Simulation summary

Compound; Space group; System; Method; Remark; Result
CsCl-type PdLi; -; under biaxial strain of +2% in the (111) plane; DFT (r2SCAN); without LO-TO splitting; top zone-centre optical mode 390 cm^-1
LaZnPN; R3m; -; SOGGA; -; V/N 18.9 Å³ per atom
KRbSb₂S₄; C2; under biaxial strain of +0.8% in the (001) plane; DFT (PBEsol); -; calculated minimum vertical band gap 1.623 eV
KSnFI2; P21/m; +3% biaxial strain in the (001) plane, other dimensions held; MS-PBEl; -; calculated E_g 2.77 eV